Within r2SCAN+rVV10, orthorhombic PtSi(011)/trigonal B₂O₃(011̄1) is found to have a d_min (film–substrate) of 1.67 Å and an interface dipole potential step ΔV of 0.936 eV.
P42/mnm TaO2(110) on Cmc21 Mg2PN3(100) was studied in r2SCAN+rVV10, where its d_min (film–substrate) equals 1.94 Å and its interface dipole potential step ΔV equals 0.924 eV.
hexagonal NbN(101̄0)/tetragonal TbPO₄(100) was studied in r2SCAN+rVV10, where its d_min (film–substrate) equals 2.28 Å and its interface dipole potential step ΔV equals 0.268 eV.
Within r2SCAN+rVV10, rhombohedral PtCoO₂(011̄2)/tetragonal AlInP₂(100) [zincblende (110)] is found to have a d_min (film–substrate) of 1.82 Å and an interface dipole potential step ΔV of 0.352 eV.
Within r2SCAN+rVV10, cubic HoMg(110)/orthorhombic SrIn₂O₄(101) is found to have a d_min (film–substrate) of 1.95 Å and an interface dipole potential step ΔV of -0.365 eV.
Within r2SCAN+rVV10, cubic YP(100)/tetragonal CaHI(001) is found to have a d_min (film–substrate) of 3.31 Å and an interface dipole potential step ΔV of 0.625 eV.
cubic NiAl(110)/tetragonal BiOBr(001) was studied in r2SCAN+rVV10, where its d_min (film–substrate) equals 3.28 Å and its interface dipole potential step ΔV equals 0.0681 eV.
Within r2SCAN+rVV10, monoclinic MoTe₂(001)/cubic SrTiO₃(110) is found to have a d_min (film–substrate) of 2.95 Å and an interface dipole potential step ΔV of -0.0414 eV.
Within r2SCAN+rVV10, P63/mcm Zr5Si3(10-10) on P63mc GaN(11-20) is found to have a d_min (film–substrate) of 2.37 Å and an interface dipole potential step ΔV of -0.772 eV.
P63/mmc PtSb(10-10) on Cm AlGa3N4(010) [wurtzite (11-20)] was studied in r2SCAN+rVV10, where its d_min (film–substrate) equals 2.19 Å and its interface dipole potential step ΔV equals 0.124 eV.
Within r2SCAN+rVV10, Fm-3m Cu(100) on Immm RbO(011) is found to have a d_min (film–substrate) of 3.37 Å and an interface dipole potential step ΔV of 2.84 eV.
Within r2SCAN+rVV10, tetragonal TiAl(101)/cubic Tl₂PtCl₆(110) is found to have a d_min (film–substrate) of 2.36 Å and an interface dipole potential step ΔV of -1.01 eV.
Within r2SCAN+rVV10, tetragonal IrO₂(110)/monoclinic La₂SiO₅(010) is found to have a d_min (film–substrate) of 1.94 Å and an interface dipole potential step ΔV of 1.55 eV.
Fm-3m NbN(100) on F-43m ScNiSb(100) was studied in r2SCAN+rVV10, where its d_min (film–substrate) equals 1.85 Å and its interface dipole potential step ΔV equals -0.376 eV.
cubic V(110)/monoclinic AlGa₃N₄(010) [wurtzite (11-20)], coincidence cell 2 was studied in r2SCAN+rVV10, where its d_min (film–substrate) equals 1.87 Å and its interface dipole potential step ΔV equals 0.951 eV.
cubic Al(110)/trigonal La₂O₃(011̄1) was studied in r2SCAN+rVV10, where its d_min (film–substrate) equals 1.81 Å and its interface dipole potential step ΔV equals 2.03 eV.
orthorhombic NiSb₂(010)/cubic AlP(100), coincidence cell 2 was studied in r2SCAN+rVV10, where its d_min (film–substrate) equals 2.18 Å and its interface dipole potential step ΔV equals -0.639 eV.
cubic AuZn(110)/tetragonal MgH₂(110) was studied in r2SCAN+rVV10, where its d_min (film–substrate) equals 1.74 Å and its interface dipole potential step ΔV equals 0.774 eV.
tetragonal NbRu(111)/tetragonal TaBO₄(110) was studied in r2SCAN+rVV10, where its d_min (film–substrate) equals 2.06 Å and its interface dipole potential step ΔV equals -0.627 eV.
monoclinic Ni₃Sn₄(001)/tetragonal Cu₂ZnGeTe₄(001) was studied in r2SCAN+rVV10, where its d_min (film–substrate) equals 2.29 Å and its interface dipole potential step ΔV equals -0.801 eV.
Within r2SCAN+rVV10, P-3m1 Ta2C(0001) on Fm-3m BaO(100) is found to have a d_min (film–substrate) of 1.95 Å and an interface dipole potential step ΔV of 4.14 eV.
Within r2SCAN+rVV10, orthorhombic CaTi₂O₄(001)/tetragonal SnO₂(100) is found to have a d_min (film–substrate) of 1.94 Å and an interface dipole potential step ΔV of -2.92 eV.
hexagonal Re(101̄0)/rhombohedral TeO₃(112̄0) was studied in r2SCAN+rVV10, where its d_min (film–substrate) equals 2.01 Å and its interface dipole potential step ΔV equals -3.17 eV.
tetragonal MnPt(101)/tetragonal MgF₂(101) was studied in r2SCAN+rVV10, where its d_min (film–substrate) equals 2.09 Å and its interface dipole potential step ΔV equals 0.530 eV.
tetragonal W₂B(101)/orthorhombic Ba₂ZnSb₂(110) was studied in r2SCAN+rVV10, where its d_min (film–substrate) equals 2.73 Å and its interface dipole potential step ΔV equals 2.21 eV.
Within r2SCAN+rVV10, cubic TaIr₃(110)/orthorhombic HfGeTe₄(010) is found to have a d_min (film–substrate) of 2.60 Å and an interface dipole potential step ΔV of 0.245 eV.
Pm-3m FeNi3(111) on R3m Sb2TeSe2(0001) was studied in r2SCAN+rVV10, where its d_min (film–substrate) equals 2.61 Å.
cubic Nb₃Ge(110)/cubic PbSe(110) was studied in r2SCAN+rVV10, where its d_min (film–substrate) equals 2.55 Å and its interface dipole potential step ΔV equals -0.515 eV.
Within r2SCAN+rVV10, cubic TiN(100)/tetragonal BaHBr(001) is found to have a d_min (film–substrate) of 3.14 Å and an interface dipole potential step ΔV of -0.136 eV.
Within r2SCAN+rVV10, tetragonal IrO₂(100)/orthorhombic InS(010) is found to have a d_min (film–substrate) of 2.08 Å and an interface dipole potential step ΔV of -0.233 eV.
cubic TiN(100)/tetragonal LuPO₄(110) was studied in r2SCAN+rVV10, where its d_min (film–substrate) equals 2.21 Å and its interface dipole potential step ΔV equals -0.444 eV.
Within r2SCAN+rVV10, monoclinic Nb₂Se₃(101̄)/cubic CdSe(110) is found to have a d_min (film–substrate) of 3.04 Å and an interface dipole potential step ΔV of -0.0925 eV.